Task: estimate the GGA-PBEsol result for indium-doped wurtzite GaN (33.3% of cation sites) ((0001) film at 0% biaxial strain, one quasi-random Ga32In16N48 cell, lowest unconstrained path found for polarization reversal in 48 formula units) (remark: not checked against measurements).
Answer: ferroelectric switching energy barrier 102.5 meV per formula unit